Computed values

Q: What does HISS give for interstitial Si near the interface of HfO2/SiO2 on Si(001) (1.3 Å into the amorphous HfO2 from interface 2, the first interface of SiO2 with HfO2, bonded to 1 Hf + 3 O at charge +2, bonded to 3 O + 1 Si at charge 0) (remark: one site in one model; includes a wider rearrangement of the stack; its depth differs with its charge; the same calculation in HSE06 missed its lab check)?
A: The energy of the +2/+1 charge transition level above the valence-band maximum of silicon is 1.19 eV.

Task: estimate the HISS result for a normal near-interfacial Si-Si bond (N added) in SiO2-on-Si(001) model 2 (1.9 Å deep in Si, measured from interface 1) (remark: one site in one model; one charge is only metastable; its rebonding leaves an atom further out short of a bond; the same calculation in HSE06 missed its lab check).
Answer: energy of the 0/-1 charge transition level above the valence-band maximum of silicon 1.44 eV

Q: What does DFT (r2SCAN) give for O interstitial near the Si(001) interface with HfO2 (0.6 Å into the Si from interface 2, the lower (001) face of Si against HfO2, bonded to 2 Si at charge 0, bonded to 1 Hf + 1 Si at charge -2) (remark: one site in one model; one charge is only metastable; its rebonding leaves an atom further out short of a bond; its depth differs with its charge; the same calculation in HSE06 missed its lab check)?
A: The energy of the 0/-2 charge transition level above the valence-band maximum of silicon is 1.09 eV.